First-principles data

At the VASP (PBE) level, P in +3% strained Si(001) in the presence of As (Δμ = 0 eV) shows a chemical potential Δμ at clearing of -0.829 eV, a margin to a phase boundary of 0.76 eV and an energy of the segregated relative to the unsegregated state of -0.242 eV.